First-principles data

* HfV2C2 (space group R-3m): r2SCAN meta-GGA lowest zone-centre optic mode frequency (negative when imaginary) 142.2 1/cm
* Ba₂Cu₃AgO₄ (space group #12), +2% uniaxial strain along [010]: r2SCAN+rVV10 theoretical Eg (direct) 1.779 eV
* tantalum nitride (TaN) (space group #109), +1.6% biaxial strain in the (001) plane: DFT (PBEsol) E(ε) − E(0) 13.73 meV/atom, average in-plane stress (tensile positive) 13.08 GPa
* MnCuGa (space group P63/mmc), +1.6% biaxial strain in the (11-20) plane: DFT (PBEsol) magnetic moment 1.0 μ_B/atom
* ordered LiCd₀.₅Zn₀.₅As (space group #160): DFT-LDA E_form -0.5 eV/atom
* Sc₃As₂Se (space group #71): r2SCAN meta-GGA (remark: without LO-TO splitting) highest optical phonon frequency at Γ 254 1/cm
* ordered In₀.₅Ga₀.₅BN₂ (space group #38), +2.4% uniaxial strain along [010]: DD-RSH-CAM theoretical E_gap 3.5 eV
* BeCd₂Zn₅Te₈ (space group #160): r2SCAN meta-GGA lowest zone-centre optic mode frequency (negative when imaginary) 18.65 1/cm
* In₇P₆Sb (space group #160): SOGGA11 (remark: doubtful: it includes the strain energy of another functional's geometry) E_form -0.1 eV/atom
* HfZrAg2Cu2Al2 (space group P-4m2): WC atomic volume 16 Å3/atom
* CdIrZn₂ (space group #119): r2SCAN meta-GGA density ρ 11.97 g/cm3, mean nearest-neighbor separation 2.671 Å, length of lattice vector a 3.777 Å, c 8.466 Å, ⟨d⟩ from the Cd site to its 12 NNs 2.781 Å
* AgZrZnSn (space group #47): DFT (PBEsol) compression modulus 110 GPa
* Zr2NbIr (space group Ama2): DFT (PBEsol) Debye temperature ΘD from the average sound velocity 263.0 K
* RaSr2Se3 (space group P-3m1): r2SCAN+D3(BJ)-ATM E_form -2.3 eV/atom
* Au₄Si (space group #121): r2SCAN meta-GGA average DOS within approximately ±0.4 eV of the Fermi level 0.132 states/eV per atom
* BeCd3Se4 (space group P-43m): r2SCAN meta-GGA average electronic part of the relative permittivity 6.326, mean long-wavelength refractive index 2.515, extraordinary minus ordinary refractive index 0.000
* CsTlCu₂Br₃Cl (space group #1), +2.4% biaxial strain in the (001) plane, other dimensions held: DFT-LDA theoretical E_gap 2.4 eV
* ordered MgGe₀.₅Si₀.₅As₂ (space group #82): SevenNet-l3i5 (machine-learned potential) atomic volume 25 Å3/atom
* Ag2HgSiSeTe3 (space group Cm): r2SCAN meta-GGA electron band mass 0.11 m0
* MgPd2 (space group Fd-3m): DFT (PBEsol) atomic volume 17 Å3/atom
* ordered Mg₀.₅Zn₁.₅Pd (space group #191): HSE06 hybrid DFT theoretical E_gap 0.0 eV
* Ba₄TlIn₃Sb₄ (space group #8): HSE06 hybrid DFT (remark: doubtful: it includes the strain energy of another functional's geometry) ΔE_mix vs. P63mc BaTlSb and P63mc BaInSb 1.678 meV/atom
* NbW₃S₂Se₆ (space group #156): LDA (VWN) average DOS within approximately ±0.4 eV of the Fermi level 0.224 states/eV per atom
* MgY₃C (space group #221): r2SCAN meta-GGA (remark: without LO-TO splitting) highest optical phonon frequency at Γ 256 1/cm